Computed values

Crystal & Symmetry & Method & Result \\
\hline
CsLiMn2P2 & #129 & HSE06+D3 & maximum on-site magnetic moment 4.13 Bohr magnetons; saturation magnetic polarisation Js 0.00 T; energy gain of the FM state over the most stable alternative spin configuration -369 meV per magnetic atom \\
FeIn2Si & #8 & r²SCAN & formation energy per atom -0.04 eV atom⁻¹ \\
Ti2Si5 & #115 & r²SCAN & mean atomic volume 15.0 Å³/atom \\
LiMnF3 & #161 & r2SCAN+U with spin-orbit coupling & angle of spin canting 0.19 deg; net canted moment per magnetic ion 0.017 Bohr magnetons \\